Simulation summary

## HfZrS4 in C2/m
PBE+D3(BJ) results
average volume per atom: 21.7 Å³/atom

## Mg2TiSnO6 in R3
MACE-MPA-0 (machine-learned potential) results
average volume per atom: 11.2 Å³/atom

## Ni$_4$CoGd in Cmmm, no. 65
MACE-MPA-0 (machine-learned potential) results
average volume per atom: 13.8 Å³/atom

## ordered CdSe0.25S0.25Te0.5 in Pm, no. 6
PBEsol results
average volume per atom: 30.2 Å³/atom

## RbCdF3 in Pm-3m
RPBE results
average volume per atom: 18.8 Å³/atom

## NiPtGeSi in Pm
PET-OMat-S (machine-learned potential) results
average volume per atom: 14.6 Å³/atom

## CuCoFe$_2$ in Pmmm, no. 47
PBE results
average volume per atom: 11.7 Å³/atom

## Hf$_3$O$_8$ in Cmmm, no. 65
SevenNet-0 (machine-learned potential) results
average volume per atom: 14.1 Å³/atom